Calculated properties

PaPS [I4/mmm] / r²SCAN+rVV10 / K$_{0}$: 121 GPa
BaHgSn [P6$_{3}$/mmc] / r²SCAN+rVV10 / K$_{0}$: 38 GPa
CrBe$_{3}$ [P6$_{3}$/mmc], spin-unpolarized / DFT-r2SCAN / K$_{0}$: 161 GPa
Tl$_{4}$BaSnTe$_{4}$ [R$\bar{3}$m] / r²SCAN+rVV10 / K$_{0}$: 27 GPa
CsCuBrCl$_{2}$ [I4/mcm] / r²SCAN+rVV10 / K$_{0}$: 23 GPa
LiYbSb [P$\bar{6}$2m] / DFT-r2SCAN / K$_{0}$: 41 GPa
KAl(BO$_{3}$)F [P321] / DFT-r2SCAN / K$_{0}$: 38 GPa
La$_{3}$Tb$_{2}$Mg$_{3}$ [Pn$\bar{3}$m] / DFT-PBE / K$_{0}$: 35 GPa
perovskite-type ScRh$_{3}$B / DFT-r2SCAN / K$_{0}$: 214 GPa
MnIn3P3Se [R3m] / DFT-r2SCAN / K$_{0}$: 64 GPa
Pd$_{2}$SbSe$_{3}$ [P2$_{1}$] / DFT-r2SCAN / K$_{0}$: 88 GPa
TiMo$_{2}$N$_{2}$ [P$\bar{3}$m1], spin-unpolarized / DFT-r2SCAN / K$_{0}$: 315 GPa
LiLaSn [P6$_{3}$/mmc] / DFT-r2SCAN / K$_{0}$: 48 GPa
Re$_{2}$Os$_{2}$Pt [P6$_{3}$/mmc] / DFT-r2SCAN / K$_{0}$: 379 GPa
α-PbO$_{2}$ / DFT-r2SCAN / K$_{0}$: 125 GPa; vs observed: bulk modulus 141 GPa (II)
Zr$_{2}$TiFe$_{3}$Si$_{3}$ [Ima2], spin-unpolarized / DFT-r2SCAN / K$_{0}$: 190 GPa